hexagonal La2O3 (P-3m1), interstitial H next to interstitial O, charge -1, at a 6-fold site of O, C2h symmetry, local vibrational mode: the highest of 5, a bend or wag of H across its bonds to O and O by HSE06 at r²SCAN's lattice (remark: the structure may be metastable in r2SCAN) → harmonic vibrational frequency (70-site supercell, single k-point) 1330 1/cm
hydroxylated α-Al2O3(0001), with 15.3 bridging OH per nm², band of the Mo-O stretch of O bonded to Al and Mo (one mode per cell) at the reacting site after the step O-MoCl4* + H2O → O-MoCl3(OH)* + HCl (earlier: MoCl5 binds at O-H and loses Cl as HCl), 1.4 nm² cell by r²SCAN+rVV10 (remark: such values missed their lab check in r2SCAN+rVV10; the product may have lower forms) → harm. freq. 893 1/cm, harmonic frequency ω of the deuterated analog (D for H) 888 1/cm
4H-carborundum (P6$_3$mc, no. 186), C-on-Si antisite neighboring vanadium replacing Si, 4H polytype, charge 0, C1 symmetry, local vibrational mode: the 6th highest of 6, mostly of atoms other than the defect's C, in a phonon gap by r2SCAN (remark: its lab check passed, but had no case like this) → harm. freq. 678 1/cm, ω$_{harm}$ (¹²C → ¹³C at the defect's C) 677 1/cm
β-Si$_3$N$_4$(0001) covered with NH$_2$ (6.0 nm⁻²) and NH (6.0 nm⁻²), band of the N-H stretch of hydrogen-bonded NH2 bonded to Si (the lower in wavenumber of 2 such; one mode per cell) at the reacting site after the step N-Hf(NH2)(NMe2)2* + NH3 → N-Hf(NH2)2(NMe2)* + HNMe2 (earlier: Hf(NMe2)4 binds at N-H and loses NMe2 as HNMe2, then NH3 replaces the grafted group's NMe2 with NH2, releasing HNMe2), slab model with a cell area of 1.5 nm² by rev-vdW-DF2 (remark: such values missed their lab check in r2SCAN+rVV10; the product may have lower forms) → harm. freq. 3248 1/cm
bare (111)-oriented Ir, gain peak (mostly the C-H stretch of CH bonded to two C, Ir and Ru) in the infrared difference spectrum (after less before, reacting groups only, field normal to the surface, 20 cm-1 line width) of the step Ru(EtCp)2 → C14H17Ru* + H* (Ru(EtCp)2 dissociates at a C-H bond of an ethyl's CH3), slab model with a cell area of 1.0 nm² by r²SCAN+rVV10 (remark: such values missed their lab check in r2SCAN+rVV10; the product may have lower forms) → harm. freq. 2562 1/cm
hydroxylated monoclinic HfO2(-111), with 2.3 terminal OH and 2.3 bridging OH per nm², band of the bend of OH bonded to two Hf (the lower in wavenumber of 2 such; 2 modes per cell) at the reacting site before the step O-H* + MoOCl4 → O-MoOCl3* + HCl, 1.3 nm² cell by r²SCAN+rVV10 (remark: such values missed their lab check in r2SCAN+rVV10; other bonds also changed, which the equation doesn't show) → intensity-weighted mean harmonic frequency 936 1/cm, harmonic frequency ω of the deuterated analog (D for H) 679 1/cm
α-cristobalite SiO$_2$(101) surface with 4.9 single silanol groups per nm², band of the torsion of OH bonded to Hf (one mode per cell) at the reacting site before the step O-Hf(C5H5)(NMe2)(OH)* + H2O → O-Hf(C5H5)(OH)2* + HNMe2 (earlier: HfCp(NMe2)3 binds at O-H and loses NMe2 as HNMe2, then H2O replaces the grafted group's NMe2 with OH, releasing HNMe2), slab model with a cell area of 1.6 nm² by r²SCAN+rVV10 (remark: such values missed their lab check in r2SCAN+rVV10; less sure, as it couples to atoms that were held) → harm. freq. 558 1/cm, harmonic frequency ω of the deuterated analog (D for H) 414 1/cm
diamond-cubic germanium, Si–O defect pair (Si$_\text{Ge}$–O$_\text{i}$), at the measured lattice, charge 0, Cs symmetry, local vibrational mode: the 3rd highest of 4, mainly a stretch of Ge-Si by RPBE → harmonic vibrational frequency (64-site supercell, single k-point) 413 1/cm
zinc-blende indium monophosphide, Be–O defect pair (BeIn–OP), charge +2, Cs symmetry, further mode above the host's phonon bands: the 4th highest of 4, largest on a P with 4 In as neighbours by r2SCAN → harm. freq. 353 1/cm
H-terminated Si(100)-(2×1) (one H per dimer atom), band of the C-C stretch of CH3 bonded to C (mixed with the N-C stretch of CH2 bonded to C and N; Si-N stretch of N bonded to two C and Si; the lower in wavenumber of 2 such; one mode per cell) at the reacting site after the step Si-H* + Hf(NEtMe)4 → Si-NEtMe* + HfH(NEtMe)3, slab model with a cell area of 1.2 nm² by rev-vdW-DF2 (remark: the product may have lower forms) → harm. freq. 892 1/cm
bare (0001)-oriented Ru, band of the antisymmetric deformation of CH3 bonded to Ru and Si (mixed with the antisymmetric deformation of CH3 bonded to Si; the higher in wavenumber of 2 such; 2 modes per cell) at the reacting site before the step SiMe3* → SiMe2* + Me* (earlier: SiMe3(NMe2) dissociates at its bond to NMe2), slab model with a cell area of 1.0 nm² by PBEsol (remark: such values missed their lab check in r2SCAN+rVV10) → intensity-weighted mean harmonic frequency 1373 1/cm
bare W(110), band of the skeletal bend at Si bonded to three C and three W (mixed with the W-C stretch of CH3 bonded to Si and W; symmetric W-Si stretch of Si bonded to three C and three W; one mode per cell) at the reacting site after the step SiMe3(NMe2) → SiMe3* + NMe2*, 1.1 nm² cell by PBEsol (remark: such values missed their lab check in r2SCAN+rVV10; the product may have lower forms) → harm. freq. 329 1/cm
tetragonal germanium(IV) oxide, N replacing O (NO), charge -1, C2v symmetry, local vibrational mode: the only one by r2SCAN (remark: its lab check passed, but had no case like this) → harm. freq. 1000 1/cm, harmonic LVM frequency (defect nitrogen as ¹⁵N instead of ¹⁴N) 972 1/cm, ω$_{harm}$ (¹⁶O → ¹⁸O at a nearby O) 996 1/cm
zinc-blende gallium monoarsenide (F$\bar{4}$3m, no. 216), O–Si defect pair (OAs–SiAs), charge 0, Cs symmetry, local vibrational mode: the 4th highest of 6 by r2SCAN → harm. freq. 388 1/cm, harmonic wavenumber after ¹⁶O → ¹⁸O isotopic substitution of the defect's oxygen 368 1/cm
Mo(110)-(2×1)-O with O in threefold hollows at half-monolayer coverage, band of the rock of CH3 bonded to N (the 2nd highest in wavenumber of 4 such; one mode per cell) at the reacting site after the step SiMe3(NMe2) → SiMe3* + NMe2*, slab model with a cell area of 1.1 nm² by rev-vdW-DF2 (remark: such values missed their lab check in r2SCAN+rVV10; the product may have lower forms) → harm. freq. 1111 1/cm
magnesium monoxide (Fm$\bar{3}$m, no. 225), B–B defect pair (BMg–BMg), charge -1, C2v symmetry, local vibrational mode: the 2nd highest of 5, shared by the defect's B and B by RPBE at r²SCAN's lattice (remark: its lab check passed, but had no case like this) → harm. freq. 974 1/cm